According to r²SCAN+rVV10, the reaction O-AlEt2* + OH → O-AlEt(CH2CH2)* + H2O (hydrogen abstraction by a radical; following O-H* + AlEt3 → O-AlEt2* + C2H6; the grafted Al is bonded to one O and one OH of the surface) on α-cristobalite SiO2(101) at a hydroxyl coverage of 4.9 nm⁻² (one OH per silanol Si) (simulation box cross-sectional area: 1.63 nm2) (remark: not checked against measurements; no saddle was found) has a forward barrier relative to the initial state of the path of 0.00 eV and an effective activation barrier E_eff (maximum height of any state above any preceding state, desorption included) of 0.48 eV.